Simulation summary

| Formula | Case | Functional | Remark | Vacuum level relative to the Fermi level [eV] |
|---|---|---|---|---|
| bare Pt(110) | 0.87 nm² cell | rev-vdW-DF2//r2SCAN+rVV10 | its electronic state is in doubt; r2SCAN+rVV10's magnetism here may be an artefact | 5.57 |